Computed values

* Nb2AsP in No. 9, (001)-plane biaxial strain: +1.6%: PBE0 calculated Eg 0.0 eV